{"formula": "rearranged form of bare C54-TiSi2(001), after adsorbing 5.1 H per nm²", "case": "surface unit cell of 1.57 nm²", "xc": "r²SCAN+rVV10", "remark": "from a provisional projection", "mean ICOHP of the intact back bonds to Si, Ti before the modification (surface Si bonded to 1 H of the added atoms) [eV]": -3.19, "mean ICOHP of the intact back bonds to Si, Ti after the modification (surface Si bonded to 1 H of the added atoms) [eV]": -2.76}